Ti3SnO8 in P2 | DFT-r2SCAN | shear modulus: 92 GPa | Young's modulus: 242 GPa
Ni3PtSi4 in P21/m | DFT-r2SCAN | shear modulus: 92 GPa | Young's modulus: 236 GPa